First-principles data

Within hybrid DFT (HSE06), a neutral Te-on-Mn antisite in Ag2MnGeTe4 [I-42m] (32-atom cell) is found to have a net spin moment of the cell of 13.51 μB and a largest spin moment on one atom of 4.458 μB.

Zn substituting for Cd in Cs2CdNiF6 [Fm-3m] (1 in 4) was studied in DFT (r2SCAN) (remark: not the ground state), where its net spin moment of the cell equals 8 μB and its largest spin moment on one atom equals 1.776 μB.

Within vdW-DF-cx, Co incorporated on the Ni sublattice (Co$_{Ni}$) in O1-nickel dioxide [P$\bar{3}$m1] (substitution level 1/9) is found to have a net spin moment of the cell of 0.999 μB and a largest spin moment on one atom of 0.615 μB.

Within r2SCAN+D3(BJ), P incorporated on the S sublattice (P$_{S}$) in WMoSSe$_3$ [Pmm2] (substitution level 1/8) (remark: doubtful) is found to have a net spin moment of the cell of 0.250 μB and a largest spin moment on one atom of 0.047 μB.

Rb incorporated on the Sr sublattice (Rb$_{Sr}$) in tetragonal strontium molybdate (substitution level 1/4) was studied in AM05, where its net spin moment of the cell equals 0.999 μB and its largest spin moment on one atom equals 0.130 μB.

Sn incorporated on the As sublattice (Sn$_{As}$) (site 2 of 2) in Ti$_3$Ni$_4$As$_4$ [I$\bar{4}$2m] (substitution level 1/12) was studied in DFT (r2SCAN), where its net spin moment of the cell equals 0.994 μB and its largest spin moment on one atom equals 0.194 μB.

Se incorporated on the As sublattice (Se$_{As}$) in K$_2$SiAs$_2$ [Ibam] (substitution level 1/12) was studied in DFT (PBEsol) (remark: doubtful: it relaxed to a cell whose proportions differ from the given one's by over 8%), where its net spin moment of the cell equals 0.590 μB and its largest spin moment on one atom equals 0.059 μB.

A neutral F vacancy (V$_{F}$) (3-fold site) in CsMnF$_4$ [P4/n] (periodic cell with 24 atoms) was studied in DFT (PBEsol), where its net spin moment of the cell equals 17 μB and its largest spin moment on one atom equals 3.856 μB.

Within AM05, Ru incorporated on the W sublattice (Ru$_{W}$) in tetragonal barium tungstate (10% Ru substitution) is found to have a net spin moment of the cell of 1.998 μB and a largest spin moment on one atom of 1.038 μB.

Rh substituting for Fe in K3NaFe2O8 [P-3m1] (1 in 6) was studied in HLE17 (remark: doubtful), where its net spin moment of the cell equals 7 μB and its largest spin moment on one atom equals 1.387 μB.

A neutral W antisite on the Te site (W$_{Te}$) (site 3 of 3) in WMo$_3$Se$_5$Te$_3$ [Pm] (periodic cell with 24 atoms) was studied in rVV10 (remark: doubtful: the moment doesn't fit the electron count, so bands are partly filled on this k-mesh), where its net spin moment of the cell equals 0.612 μB and its largest spin moment on one atom equals 0.207 μB.

Within HSEsol, Sn incorporated on the Al sublattice (Sn$_{Al}$) (next to 1 C and 3 N) in Al$_6$C$_3$N$_2$ [R$\bar{3}$m] (substitution level 1/24) (remark: doubtful) is found to have a net spin moment of the cell of 0.500 μB and a largest spin moment on one atom of 0.015 μB.

Neutral Li in an interstitial position (Li$_{i}$) in β-iron(II) sulfate (periodic cell with 48 atoms) was studied in SOGGA, where its net spin moment of the cell equals 31 μB and its largest spin moment on one atom equals 3.532 μB.

A neutral Bi vacancy (V$_{Bi}$) in Cs$_2$AuBi [Cmcm] (periodic cell with 32 atoms) was studied in TPSSh (remark: doubtful), where its net spin moment of the cell equals 1 μB.

Within hybrid DFT (HSE06), Mo incorporated on the Mn sublattice (Mo$_{Mn}$) in MnAgIn$_2$Te$_4$ [I$\bar{4}$2m] (substitution level 1/4) is found to have a net spin moment of the cell of 17.75 μB and a largest spin moment on one atom of 4.582 μB.

A neutral Sc vacancy (6-fold site) in Sc5NCl8 [C2/m] (28-atom cell) was studied in DFT (PBEsol) (remark: doubtful: the moment doesn't fit the electron count, so bands are partly filled on this k-mesh), where its net spin moment of the cell equals 0.619 μB and its largest spin moment on one atom equals 0.049 μB.

Au substituting for B (site 1 of 2) in BN [P-6m2] (12.5% Au) was studied in r2SCAN+rVV10 (remark: doubtful), where its net spin moment of the cell equals 0.389 μB and its largest spin moment on one atom equals 0.080 μB.

A neutral Cd vacancy (V$_{Cd}$) (site 2 of 4) in Cd$_2$STe [Cm] (periodic cell with 32 atoms) was studied in DFT-LDA, where its net spin moment of the cell equals 0.028 μB and its largest spin moment on one atom equals 0.003 μB.

As incorporated on the Fe sublattice (As$_{Fe}$) in rhombohedral BFO (substitution level 1/8) was studied in DFT (r2SCAN), where its net spin moment of the cell equals 5 μB and its largest spin moment on one atom equals 3.912 μB.

Te incorporated on the Y sublattice (Te$_{Y}$) in scheelite-type yttrium orthovanadate [I4$_1$/a] (substitution level 1/4) was studied in DFT (PBEsol), where its net spin moment of the cell equals 1 μB and its largest spin moment on one atom equals 0.422 μB.

Sn substituting for W (6-fold site) in La2W2O9 [P-1] (1 in 4) was studied in DFT (PBEsol), where its net spin moment of the cell equals 2 μB and its largest spin moment on one atom equals 0.521 μB.

Within HSE06+D3(BJ), Ta incorporated on the Zr sublattice (Ta$_{Zr}$) in ZrSnPtS$_6$ [P3m1] (substitution level 1/4) (remark: doubtful) is found to have a net spin moment of the cell of 0.500 μB and a largest spin moment on one atom of 0.159 μB.

A neutral F vacancy (V$_{F}$) in Fr$_5$HF$_4$ [I4/m] (periodic cell with 30 atoms) was studied in DFT (r2SCAN), where its net spin moment of the cell equals 1 μB and its largest spin moment on one atom equals 0.023 μB.

Co incorporated on the Cu sublattice (Co$_{Cu}$) (site 2 of 3) in AgCu$_7$ [Fmmm] (substitution level 1/28) was studied in DFT (PBEsol) (remark: doubtful), where its net spin moment of the cell equals 0.712 μB.

Fe incorporated on the Si sublattice (Fe$_{Si}$) in ilmenite-type magnesium metasilicate (25% Fe substitution) was studied in r2SCAN+rVV10 (remark: doubtful: the run may have ended in a false, metastable or unconverged electronic or spin state), where its net spin moment of the cell equals 4 μB and its largest spin moment on one atom equals 3.356 μB.

Within TM, Fe incorporated on the Ge sublattice (Fe$_{Ge}$) in cristobalite-type germania [P4$_1$2$_1$2] (substitution level 1/8) is found to have a net spin moment of the cell of 4 μB and a largest spin moment on one atom of 3.074 μB.

Ti incorporated on the Zn sublattice (Ti$_{Zn}$) in zinc telluride [P6$_4$22] (substitution level 1/12) was studied in PBEsol+U (remark: doubtful: the run may have ended in a false, metastable or unconverged electronic or spin state), where its net spin moment of the cell equals 0.192 μB and its largest spin moment on one atom equals 0.230 μB.

Within DFT-LDA, Ca substituting for Co in Co [Fm-3m] (1 in 27) (remark: doubtful) is found to have a net spin moment of the cell of 39.68 μB.

A neutral Cs vacancy in CsAsH2 [Cm] (48-atom cell) was studied in TPSSh, where its net spin moment of the cell equals 1 μB and its largest spin moment on one atom equals 0.063 μB.

Within DFT (r2SCAN), Mo incorporated on the Cu sublattice (Mo$_{Cu}$) in chalcopyrite copper aluminum sulfide (substitution level 1/8) is found to have a net spin moment of the cell of 5 μB and a largest spin moment on one atom of 3.043 μB.

A neutral S vacancy (site 1 of 5) in a sheet of Sn4GeS5Se5 (30-atom cell) was studied in DFT (r2SCAN) (remark: doubtful: the moment doesn't fit the electron count, so bands are partly filled on this k-mesh), where its net spin moment of the cell equals 0.667 μB and its largest spin moment on one atom equals 0.113 μB.

Within DFT (PBEsol), a neutral lanthanum vacancy defect (Vac_La) in LaAlGeO5 [C2/c] (32-atom host supercell) is found to have a net spin moment of the cell of 3 μB and a largest spin moment on one atom of 0.617 μB.